DFT results

When WNb3Si2C6 (P3m1) is calculated with MACE-MPA-0 (machine-learned potential), the min. optical phonon freq. at Γ (imag. as negative) is 36.50 cm^-1. We ran DFT-PBEsol on CrAl12 (Im-3) and found that its min. optical phonon freq. at Γ (imag. as negative) is 154.3 cm^-1. When CoSr2AsO6 (I4/m) is calculated with DFT-PBEsol (remark: not the ground state), the min. optical phonon freq. at Γ (imag. as negative) is 31.18 cm^-1. We ran DFT-PBEsol on CuMn2NbO6 (R3) and found that its min. optical phonon freq. at Γ (imag. as negative) is 66.94 cm^-1. We ran DFT-PBEsol on Y3PSb2 (P-3m1) and found that its min. optical phonon freq. at Γ (imag. as negative) is 93.25 cm^-1. When RhCu5 (Cmmm) is calculated with DFT-PBEsol, the min. optical phonon freq. at Γ (imag. as negative) is 145.3 cm^-1. We ran MACE-MPA-0 (machine-learned potential) on NbWZrC3 (P3m1) and found that its min. optical phonon freq. at Γ (imag. as negative) is 62.30 cm^-1. When Hf2ZrN (P4/nmm) is calculated with DFT-PBEsol, the min. optical phonon freq. at Γ (imag. as negative) is 62.26 cm^-1. When AlNiMn6 (Pm-3) is calculated with PET-OMat-S (machine-learned potential), the min. optical phonon freq. at Γ (imag. as negative) is 145.1 cm^-1. When PbPt5Ge (P4/mmm) is calculated with DFT-HSE06, the min. optical phonon freq. at Γ (imag. as negative) is 60.62 cm^-1. We ran PET-OMat-S (machine-learned potential) on RhCo3 (Imm2) and found that its min. optical phonon freq. at Γ (imag. as negative) is 131.0 cm^-1. When Ga5Ag (I4/mcm) is calculated with DFT-HSE06, the min. optical phonon freq. at Γ (imag. as negative) is 24.99 cm^-1. When Ag2Cu5 (R-3m) is calculated with EAM (force field), the min. optical phonon freq. at Γ (imag. as negative) is 41.08 cm^-1. We ran SevenNet-l3i5 (machine-learned potential) on Co3CrSc2 (R-3m) and found that its min. optical phonon freq. at Γ (imag. as negative) is -51.93 cm^-1. When CuLi2IrH6 (P-3m1) is calculated with DFT-PBEsol, the min. optical phonon freq. at Γ (imag. as negative) is -137.3 cm^-1, the average high-frequency dielectric constant is 4.662 and the directionally averaged long-wavelength refractive index is 2.159. When Mo6Ti (Fmmm) is calculated with PET-OMAD-S (machine-learned potential), the min. optical phonon freq. at Γ (imag. as negative) is 58.94 cm^-1. When BaCdO2 (P4/nmm) is calculated with PET-OMat-S (machine-learned potential), the min. optical phonon freq. at Γ (imag. as negative) is -57.11 cm^-1. We ran SevenNet-0 (machine-learned potential) on AlZnNi4Hf2 (P-3m1) and found that its min. optical phonon freq. at Γ (imag. as negative) is 68.17 cm^-1. When LuCaRbF6 (P-6) is calculated with PET-MAD-S 1.6 (machine-learned potential), the min. optical phonon freq. at Γ (imag. as negative) is 65.07 cm^-1. We ran DFT-PBEsol on Ti3WRu3Co (P4mm) and found that its min. optical phonon freq. at Γ (imag. as negative) is 75.06 cm^-1. When Ag3Ir4W (I4/mmm) is calculated with DFT-PBEsol, the min. optical phonon freq. at Γ (imag. as negative) is 84.42 cm^-1. We ran EAM (force field) on Pd3Pt5 (R-3m) and found that its min. optical phonon freq. at Γ (imag. as negative) is 74.68 cm^-1. When FeMn5 (Cm) is calculated with PET-OMat-S (machine-learned potential), the min. optical phonon freq. at Γ (imag. as negative) is 126.9 cm^-1. When Cs3RbOCl2 (Immm) is calculated with DFT-PBEsol, the min. optical phonon freq. at Γ (imag. as negative) is -28.67 cm^-1. When Cl (Cmce) is calculated with rev-vdW-DF2, the min. optical phonon freq. at Γ (imag. as negative) is 44.36 cm^-1. When Rh2W (I4/mmm) is calculated with DFT-PBEsol, the min. optical phonon freq. at Γ (imag. as negative) is 143.5 cm^-1. We ran DFT-PBEsol on Al3SbO7 (R3m) and found that its min. optical phonon freq. at Γ (imag. as negative) is -47.89 cm^-1, its average high-frequency dielectric constant is 3.779, its directionally averaged long-wavelength refractive index is 1.944 and its birefringence (n_e − n_o) is -0.138. We ran MACE-MPA-0 (machine-learned potential) on In4Ti5Si (P4/mmm) and found that its min. optical phonon freq. at Γ (imag. as negative) is 48.83 cm^-1. When Sn2SrSb2 (R-3m) is calculated with MACE-MPA-0 (machine-learned potential), the min. optical phonon freq. at Γ (imag. as negative) is 46.80 cm^-1. When PtCo2Fe9 (P4/mmm) is calculated with EAM (force field), the min. optical phonon freq. at Γ (imag. as negative) is 99.46 cm^-1. We ran DFT-PBEsol on LiNbSe3 (R-3) and found that its min. optical phonon freq. at Γ (imag. as negative) is 54.58 cm^-1. When W2TaC (Cmmm) is calculated with DFT-PBEsol, the min. optical phonon freq. at Γ (imag. as negative) is 96.94 cm^-1.